DFT results

vdW-DF3-opt2 predicts that GaAl2As3 in #21 has a mean atomic volume of 23.2 Å3/atom.

r2SCAN meta-GGA gives Zr4Al7B in #187 a mean atomic volume of 17.2 Å3/atom.